Calculated properties

When Cd6FeO8 (No. 139) is calculated with r²SCAN+U, the atomic volume is 13.3 Å3/atom.
When Ca2YMoO6 (No. 12) is calculated with r²SCAN+U, the m_e* at 3° from the (100) plane normal is 0.94 m0, the electron effective mass along the b axis is 1.5 m0 and the electron effective mass m_e* at 3° from c is 1.6 m0.
When LiTiSi2O6 (C2/c) is calculated with r²SCAN+U, the C11 is 173 GPa, the C12 is 96.4 GPa, the C13 is 62.2 GPa, the C22 is 186 GPa, the C23 is 76.3 GPa and the C33 is 298 GPa.
When Na2CeF6 (No. 150) is calculated with r2SCAN, the EFG tensor eigenvalue V_zz for Na is 0.99 ×10²¹ V/m², the quadrupole asymmetry parameter for sodium is 0.00, the absolute value of the nuclear quadrupole coupling constant of sodium is 2.48 MHz, the highest pure quadrupole resonance frequency of sodium is 1.24 MHz, the EFG tensor eigenvalue V_zz for Ce is 2.99 ×10²¹ V/m² and the quadrupole asymmetry parameter for cerium is 0.00.
We ran r2SCAN on Na2CuAsS4 (No. 82) and found that its mean energy of the filled sulfur 3p states measured from the valence band edge is -3.05 eV.
We ran r²SCAN+rVV10 on BiCrSe3 (No. 11) and found that its μ_Cr is 3.01 μ_B.
When Ca2LaCu2GaO7 (No. 1) is calculated with r²SCAN+U, the gallium 4s occupation number per atom is 0.5, the mean energy of the filled gallium 4s states measured from the valence band edge is -6.25 eV, the gallium 4p occupation number per atom is 0.8, the mean energy of the filled gallium 4p states measured from the valence band edge is -3.97 eV, the oxygen 2p occupation number per atom is 5.1 and the mean energy of the filled oxygen 2p states measured from the valence band edge is -2.84 eV.
When Mg2Pt4Zn3 (No. 12) is calculated with r2SCAN, the DOS(E_F) is 0.27 per eV per atom.
When Fe3Pt2 (No. 43) is calculated with r2SCAN, the atomic volume is 13.8 Å3/atom.
When RhPd2Cu (No. 123) is calculated with r2SCAN, the ρλ product along the least favorable axis is 12.9 ×10⁻¹⁶ Ω m² and the spin polarization of the current is 27 %.
When V2PdC (No. 166) is calculated with r2SCAN, the mean Bader charge on vanadium atoms is 1.30 e, the mean Bader charge on palladium atoms is -0.81 e and the mean Bader charge on carbon atoms is -1.80 e.
When C4H5O3F3 (C2) is calculated with r²SCAN+SOC, the spin splitting of the valence band is 0.00 meV and the CB spin splitting is 0.00 meV.
We ran r2SCAN on Mg3Pt4Sn (No. 139) and found that its optical absorption per unit volume of a small spherical particle in water between 400 and 700 nm is 18 μm²/μm³ and its optical absorption per unit volume of a small spherical particle in water between 700 and 1350 nm is 5.2 μm²/μm³.
We ran r2SCAN on CaAu2Al4Si (P4/nmm) and found that its EFG tensor eigenvalue V_zz for Ca is 2.11 ×10²¹ V/m², its quadrupole asymmetry parameter for calcium is 0.00, its absolute value of the nuclear quadrupole coupling constant of calcium is 2.08 MHz, its highest pure quadrupole resonance frequency of calcium is 0.446 MHz, its EFG tensor eigenvalue V_zz for Al is 1.17 ×10²¹ V/m² and its quadrupole asymmetry parameter for aluminum is 0.30.
We ran r2SCAN on CrFe5 (No. 65) and found that its mean Bader charge on chromium atoms is 0.42 e and its mean Bader charge on iron atoms is -0.08 e.
When SrNi9P5 (No. 194) is calculated with r2SCAN, the atomic volume is 12.9 Å3/atom.